[r²SCAN+rVV10] AuCs6H4 (space group #63): nearest neighbours (Cs–H) = 3.02 Å, nearest neighbours (Cs–Au) = 3.56 Å
[r²SCAN+rVV10] MoO3 (space group Pc): nearest neighbours (Mo–O) = 1.69 Å
[r²SCAN+rVV10] Ho4Te3S4 (space group C2/m): nearest neighbours (Ho–S) = 2.66 Å, nearest neighbours (Te–Te) = 2.80 Å, nearest neighbours (Ho–Te) = 3.07 Å
[r2SCAN] Mn4P2Sr (space group #65): nearest neighbours (Mn–P) = 2.38 Å, nearest neighbours (Sr–P) = 3.23 Å
[r2SCAN] Au2Ca3Sn2 (space group #12): nearest neighbours (Au–Sn) = 2.78 Å, nearest neighbours (Ca–Au) = 3.10 Å
[r2SCAN] Zn5Ga8Al (space group I-4): nearest neighbours (Zn–Ga) = 2.50 Å, nearest neighbours (Ga–Ga) = 2.62 Å, nearest neighbours (Ga–Al) = 2.79 Å
[r2SCAN] BaPdZn3 (space group #63): nearest neighbours (Pd–Zn) = 2.56 Å, nearest neighbours (Zn–Zn) = 2.66 Å, nearest neighbours (Ba–Zn) = 3.22 Å
[r2SCAN] AlMoV6 (space group #200): nearest neighbours (V–V) = 2.38 Å, nearest neighbours (V–Mo) = 2.68 Å, nearest neighbours (V–Al) = 2.69 Å
[r²SCAN+U] Fe2O9Sr3Ti (space group #164): nearest neighbours (Fe–O) = 1.92 Å, nearest neighbours (Ti–O) = 1.95 Å, nearest neighbours (Sr–O) = 2.72 Å
[r2SCAN] Cu10MgO26P6 (space group #2): nearest neighbours (P–O) = 1.50 Å, nearest neighbours (Cu–O) = 1.85 Å, nearest neighbours (Mg–O) = 2.00 Å
[r2SCAN] CaO4Yb2 (space group #62): nearest neighbours (Yb–O) = 2.14 Å, nearest neighbours (Ca–O) = 2.47 Å
[r²SCAN+U] Ba6NpO8 (space group #225): nearest neighbours (Np–O) = 2.28 Å, nearest neighbours (Ba–O) = 2.73 Å
[r²SCAN+rVV10] SnBi (space group C2/m): nearest neighbours (Sn–Sn) = 3.08 Å, nearest neighbours (Sn–Bi) = 3.14 Å
[r2SCAN] TiRh4Zn2In (space group P4/mmm): nearest neighbours (Rh–Zn) = 2.62 Å, nearest neighbours (Ti–Rh) = 2.62 Å, nearest neighbours (Rh–In) = 2.69 Å
[r²SCAN+rVV10] BiF7Xe (space group #14): nearest neighbours (Xe–F) = 1.93 Å, nearest neighbours (Bi–F) = 1.98 Å
[r2SCAN] AgCa4Pt (space group #123): nearest neighbours (Ca–Pt) = 3.04 Å, nearest neighbours (Ca–Ag) = 3.14 Å
[r2SCAN] La3Mg2Sc (space group #123): nearest neighbours (La–Mg) = 3.42 Å, nearest neighbours (La–Sc) = 3.46 Å
[r²SCAN+rVV10] Tl2UGeSe4 (space group P2/m): nearest neighbours (U–Se) = 2.79 Å, nearest neighbours (Ge–Se) = 2.83 Å, nearest neighbours (Tl–Se) = 3.26 Å
[r2SCAN] Be4H7Br (space group Pmn21): nearest neighbours (Be–H) = 1.42 Å, nearest neighbours (Be–Br) = 2.17 Å
[r2SCAN] Fe5Ir4 (space group #139): nearest neighbours (Fe–Ir) = 2.59 Å, nearest neighbours (Fe–Fe) = 2.62 Å
[r2SCAN] K2PaMoO6 (space group I4/mmm): nearest neighbours (Mo–O) = 1.88 Å, nearest neighbours (Pa–O) = 2.13 Å, nearest neighbours (K–O) = 2.94 Å
[r2SCAN] Nb2Ru3Zr (space group #65): nearest neighbours (Nb–Ru) = 2.71 Å, nearest neighbours (Zr–Ru) = 2.76 Å
[r²SCAN+U] KMn(SO4)2 (space group P-1): nearest neighbours (S–O) = 1.45 Å, nearest neighbours (Mn–O) = 1.92 Å, nearest neighbours (K–O) = 2.80 Å
[r²SCAN+rVV10] Ca3Te4Y (space group #65): nearest neighbours (Y–Te) = 3.11 Å, nearest neighbours (Ca–Te) = 3.14 Å
[r²SCAN+rVV10] Rb3CePm2Se6 (space group C2/m): nearest neighbours (Pm–Se) = 2.96 Å, nearest neighbours (Ce–Se) = 2.99 Å, nearest neighbours (Rb–Se) = 3.42 Å
[r²SCAN+rVV10] C12H21NO2 (space group #2): nearest neighbours (H–O) = 0.99 Å, nearest neighbours (C–H) = 1.09 Å, nearest neighbours (C–O) = 1.22 Å, nearest neighbours (C–N) = 1.28 Å
[r²SCAN+rVV10] Na2Ca3PaSe6 (space group C2/m): nearest neighbours (Pa–Se) = 2.86 Å, nearest neighbours (Ca–Se) = 2.92 Å, nearest neighbours (Na–Se) = 2.98 Å
[r²SCAN+rVV10] Rb2S5Si2 (space group #15): nearest neighbours (Si–S) = 2.03 Å, nearest neighbours (Rb–S) = 3.26 Å
[r²SCAN+rVV10] AlBCs2Se4 (space group #5): nearest neighbours (B–Se) = 2.11 Å, nearest neighbours (Al–Se) = 2.37 Å, nearest neighbours (Cs–Se) = 3.59 Å
[r2SCAN] DyEr2Na3S6 (space group #12): nearest neighbours (Er–S) = 2.72 Å, nearest neighbours (Dy–S) = 2.74 Å, nearest neighbours (Na–S) = 2.89 Å
[r2SCAN] AuCaSn (space group #62): nearest neighbours (Au–Sn) = 2.74 Å, nearest neighbours (Ca–Au) = 3.16 Å, nearest neighbours (Ca–Sn) = 3.25 Å
[r2SCAN] In2Pt3Rh (space group #26): nearest neighbours (Pt–In) = 2.70 Å, nearest neighbours (Rh–In) = 2.73 Å